DFT results

A sheet of ZrPbPBr was studied in DFT-PBE, where its average DOS within approximately ±0.2 eV of the Fermi level equals 0.389 states/eV per atom.

Within DFT (LDA), ordered ZnS0.25Te0.5Se0.25 [Pmm2] is found to have a calculated electronic band gap of 0.9 eV.

Within DFT-PBE, ordered Ta0.5Nb0.5N [P-6] is found to have an average DOS within approximately ±0.4 eV of the Fermi level of 0.130 states/eV per atom.

Within DFT (LDA), a sheet of Ce2TeI2 (on the lattice of La2TeI2) is found to have an average nearest-neighbor distance ⟨dNN⟩ of 3.111 Å, a thickness excluding van der Waals radii of 7.231 Å and an average of the 6 shortest interatomic distances from the Ce site of 3.124 Å.